Q: What does Stillinger-Weber (force field) give for Hg₄S₅Se₃Zn₄ in P1?
A: The average volume per atom is 23.5 Å3/atom.

Task: estimate the r²SCAN result for SnSi7 in R3m.
Answer: average volume per atom 21.7 Å3/atom

Task: estimate the GGA-PBEsol result for CN₃Nb₂V₂ in P4mm.
Answer: average volume per atom 9.7 Å3/atom

Q: What does HSE06+D3(BJ) give for PdGeS4 in P-1?
A: The average volume per atom is 18.1 Å3/atom.